Calculated properties

Within DFT (r2SCAN), one impact of a neutral 25 eV Ar atom on pristine monoclinic HfO2(-111) (impact at θi = 75°, aimed 1.67 Å off Hf lying 0.9 Å below the top and 1.94 Å off O lying 0.4 Å below the top, slab held at 0 K, at the moment of strongest force on the projectile) (remark: not checked against measurements; one trajectory, not a mean) is found to have a potential energy (relative to the slab at rest and the projectile far away) of 3.52 eV.